First-principles data

Cd2HfO4 (C2/m, No. 12) was studied in r2SCANh, where its calculated smallest valence-to-conduction band gap at the same k-point equals 3.164 eV.